First-principles data

Q: What does MACE-MPA-0 (machine-learned potential) give for rhombohedral NaAgO [R3m]?
A: The lowest optical-branch frequency at the BZ center (negative for an imaginary mode) is 36.45 cm^-1.

Task: estimate the LDA result for hexagonal SrCaO₂ [P-6m2].
Answer: formation energy from the elements -3.27 eV per atom

Q: What does WC give for hexagonal Tl₃ClBr₂ [P-6m2] (+2.4% (0001) biaxial strain)?
A: The calculated band-gap energy is 1.97 eV.

Q: What does MACE-MPA-0+D3(BJ) (machine-learned potential) give for MoWS2Te2 [P-6m2] (+1.5% biaxial strain in the (0001) plane)?
A: The lowest optical-branch frequency at the BZ center (negative for an imaginary mode) is 15.40 cm^-1.

Task: estimate the r2SCAN result for hexagonal Mg₂Pt [P6₂22] (-1% (10-10) biaxial strain).
Answer: cell parameter along the c axis 13.03 Å, mass density 7.311 g/cc, ⟨dNN⟩ 2.703 Å, shortest center-to-vertex distance in the Mg coordination polyhedron 2.664 Å, largest Mg–ligand distance in the first coordination shell 3.554 Å and out-of-plane strain ε⊥ for the (10-10) orientation 0.735 %

Q: What does TPSS give for orthorhombic Sn₂GeSi [Pmm2]?
A: The N(E) within ~0.2 eV of EF is 0.053 states/eV per atom.

Q: What does SevenNet-l3i5 (machine-learned potential) give for orthorhombic MnCoPtNi [Pmmm]?
A: The lowest optical-branch frequency at the BZ center (negative for an imaginary mode) is 64.53 cm^-1.

Q: What does r2SCAN give for Sr2CrN3 [P-1] (at 6 GPa)?
A: The electron effective mass is 1.27 m_0.